Calculated properties

formula & symmetry & functional & incompressibility [GPa] \\
\hline
MoNbO4 & Cmmm & DFT (r2SCAN) & 222 \\